[r2SCAN+rVV10+SOC] Li1 Na1 Se2 Zn1 (C2/m, #12), (010)-oriented surface, 6.1 Å thick (remark: doubtful: it includes the strain energy of another functional's geometry): surface energy = 0.6 J/m²
[PBEsol] Ag3 Au1 Se2 (R32, #155), (10-10)-oriented surface, 4.2 Å thick: surface energy = 0.2 J/m²
[GAM] Hg1 P1 Sb1 Sn3 (P21/m, #11), (010)-oriented surface, 6.0 Å thick (remark: doubtful: it includes the strain energy of another functional's geometry): surface energy = 0.0 J/m²
[PBEsol] Pd6Cu5Ge (Cmmm), (010) surface, 18.9 Å film: surface energy = 1.7 J/m²
[r2SCAN] Mo1 Nb2 W1 (Fm-3m, #225), (110)-oriented surface, 9.0 Å thick: surface energy = 2.8 J/m²
[HISS+SOC] Cs2 H6 Si1 (P-3m1, #164), (11-20)-oriented surface, 8.6 Å thick (remark: doubtful: it includes the strain energy of another functional's geometry): surface energy = 0.3 J/m²
[r2SCAN+rVV10] Co1 Ga3 Ti2 (P63/mmc, #194), (10-10)-oriented surface, 8.7 Å thick: surface energy = 1.8 J/m²
[PBEsol] Fe9Ge (C2/m), (010) surface, 6.0 Å film: surface energy = 2.6 J/m²
[SevenNet-0 (machine-learned potential)] Mo1 Nb2 V1 (Fm-3m, #225), (110)-oriented surface, 11.2 Å thick: surface energy = 2.5 J/m²
[WC] Rb4OBr2 (I4/mmm), (100) surface, 8.1 Å film (remark: doubtful: it includes the strain energy of another functional's geometry): surface energy = 0.2 J/m²
[PET-OMat-S (machine-learned potential)] Fe1 Mo2 Ta3 (P4/mmm, #123), (110)-oriented surface, 4.5 Å thick: surface energy = 2.5 J/m²
[r2SCAN+D3(BJ)-ATM] Bi1 O1 S1 (I4/mmm, #139), (100)-oriented surface, 7.8 Å thick: surface energy = 0.6 J/m²
[MACE-MPA-0 (machine-learned potential)] Co1 Ni2 Si3 V3 (P3m1, #156), (11-20)-oriented surface, 7.4 Å thick: surface energy = 1.6 J/m²
[MACE-MPA-0 (machine-learned potential)] Ir1 Te6 V2 (C2/m, #12), (010)-oriented surface, 7.9 Å thick: surface energy = 0.6 J/m²
[rVV10] Co1 Rh2 Sb1 (I4/mmm, #139), (100)-oriented surface, 7.9 Å thick (remark: doubtful: it includes the strain energy of another functional's geometry): surface energy = 1.8 J/m²
[r2SCAN] Ti3Ir2Pd (P4/mmm), (101) surface, 11.1 Å film: surface energy = 2.4 J/m²
[rev-vdW-DF2] SnS (tin monosulfide) (I4/m, #87), (100)-oriented surface, 16.6 Å thick (remark: doubtful: it includes the strain energy of another functional's geometry): surface energy = 0.2 J/m²
[rev-vdW-DF2] Li2TiN2 (P-3m1), (11-20) surface, 4.6 Å film (remark: doubtful: it includes the strain energy of another functional's geometry): surface energy = 2.1 J/m²
[WC] C3 Cr1 Ta1 Zr1 (Imm2, #44), (010)-oriented surface, 6.7 Å thick (remark: doubtful: it includes the strain energy of another functional's geometry): surface energy = 1.7 J/m²
[r2SCAN+D3(BJ)] Cd2 Se2 Te3 Zn3 (Cm, #8), (010)-oriented surface, 8.6 Å thick (remark: doubtful: it includes the strain energy of another functional's geometry): surface energy = 0.4 J/m²
[PBEsol] Al1 Ga1 Mg4 Pd2 (P-6m2, #187), (11-20)-oriented surface, 10.9 Å thick: surface energy = 1.2 J/m²
[PBEsol] Ag1 Al1 La4 Zn2 (R-3m, #166), (10-10)-oriented surface, 7.6 Å thick: surface energy = 1.1 J/m²
[MACE-MPA-0 (machine-learned potential)] Sr2YTaO6 (P21/c), (010) surface, 11.7 Å film: surface energy = 1.1 J/m²
[r2SCAN] SrAgZn2In (Imm2), (010) surface, 8.7 Å film: surface energy = 0.8 J/m²